First-principles data

Hf4C2AsSe in P-6m2, biaxial ε∥ = -2.25%, (0001) plane
functional: TPSS
theoretical VBM–CBM gap: 0.00 eV